At the DFT-PBEsol level, Fe2CoGe [P4/mmm] (remark: without LO-TO splitting) shows a highest zone-center phonon of 292 cm-1.
At the DFT-PBEsol level, trigonal niobium hemicarbide [P-3m1] (uniaxially strained by -3.6% along [0001]) (remark: without LO-TO splitting) shows a highest zone-center phonon of 643 cm-1.
At the HSE12s level, cubic PtCu2 [Fm-3m] (remark: without LO-TO splitting) shows a highest zone-center phonon of 186 cm-1.
According to DFT-PBEsol, orthorhombic PbZn3SeTe3 [Pmm2] (lattice parameters set to PbCd3SeTe3 values) (remark: without LO-TO splitting) has a highest zone-center phonon of 145 cm-1.
According to DFT-PBEsol, rhombohedral InAlPSb [R3m] (remark: doubtful: differences from other cells or methods may come from unequal k-meshes, smearings or other settings; without LO-TO splitting) has a highest zone-center phonon of 419 cm-1.
At the r2SCAN+rVV10 level, TlTeH [P-1] (+1.6% biaxial strain in the (100) plane, other dimensions held) (remark: without LO-TO splitting) shows a highest zone-center phonon of 4344 cm-1.
At the DFT-PBEsol level, tetragonal SrCu2O2 [I41/amd] (uniaxially strained by +1.6% along [110]) (remark: without LO-TO splitting) shows a highest zone-center phonon of 609 cm-1.
According to MACE-MPA-0 (machine-learned potential), monoclinic Hf5Te [C2/m] (remark: doubtful: it relaxed to a cell whose proportions differ from the given one's by over 8%; without LO-TO splitting) has a highest zone-center phonon of 108 cm-1.
At the MACE-MPA-0 (machine-learned potential) level, tetragonal VNiGa [I4mm] (remark: without LO-TO splitting) shows a highest zone-center phonon of 243 cm-1.
According to r2SCAN+D3(BJ), rhombohedral YAl3N4 [R3m] (remark: without LO-TO splitting) has a highest zone-center phonon of 844 cm-1.
At the DFT-PBEsol level, rhombohedral CsBaSrO6I [R3] (remark: without LO-TO splitting) shows a highest zone-center phonon of 677 cm-1.
At the MACE-MPA-0 (machine-learned potential) level, PtPdNi2Si2 [P4mm] (remark: without LO-TO splitting) shows a highest zone-center phonon of 423 cm-1.
At the DFT-PBEsol level, triclinic SnHfSiGeO7 [P1] (uniaxially strained by -2.4% along [001]) (remark: without LO-TO splitting) shows a highest zone-center phonon of 918 cm-1.
At the DFT-PBEsol level, thortveitite-type lutetium disilicate (under 4 GPa pressure) (remark: without LO-TO splitting) shows a highest zone-center phonon of 1098 cm-1.
At the DFT-r2SCAN level, tetragonal LaFeNiSi2 [I-4m2] (remark: without LO-TO splitting) shows a highest zone-center phonon of 376 cm-1.
According to DFT-r2SCAN, orthorhombic Ga4PAs2Sb [Pmm2] (remark: without LO-TO splitting) has a highest zone-center phonon of 354 cm-1.
At the DFT-PBEsol level, orthorhombic Ag3Y6Al2In [Immm] (lattice parameters set to Mg3Y6Al2In values) (remark: without LO-TO splitting) shows a highest zone-center phonon of 226 cm-1.
According to MACE-MPA-0 (machine-learned potential), tetragonal Ag2HgGeTe4 [I-4] (-0.75% (001) biaxial strain) (remark: without LO-TO splitting) has a highest zone-center phonon of 173 cm-1.
According to MACE-MPA-0+D3(BJ) (machine-learned potential), alpha-Bi2SeO5 [Aem2] (uniaxially strained by +1.6% along [001], zero transverse strain) (remark: without LO-TO splitting) has a highest zone-center phonon of 771 cm-1.
According to PET-OMAD-S+D3(BJ) (machine-learned potential), orthorhombic PbZn2Te3 [Imm2] (lattice parameters set to HgZn2Te3 values) (remark: without LO-TO splitting) has a highest zone-center phonon of 236 cm-1.
At the r2SCAN+D3(BJ) level, rhombohedral dibismuth tritelluride [R-3m] (under 1.5 GPa pressure) (remark: without LO-TO splitting) shows a highest zone-center phonon of 149 cm-1. In the lab, Bi2Te3 (R-3m) at ambient pressure shows a highest zone-centre phonon of 134 cm⁻¹ (single crystal, 298 K, A1g Raman mode, bulk, Raman spectroscopy).
According to DFT-PBEsol, cubic PdCu4Sb [F-43m] (under 8 GPa pressure) (remark: without LO-TO splitting) has a highest zone-center phonon of 370 cm-1.
At the r2SCAN+D3(BJ) level, monoclinic ScBiSb2Se2Te4 [Pm] (+1% (010) biaxial strain) (remark: without LO-TO splitting) shows a highest zone-center phonon of 232 cm-1.
According to rVV10, SrCaBi4O8 [Cm] (remark: without LO-TO splitting) has a highest zone-center phonon of 630 cm-1.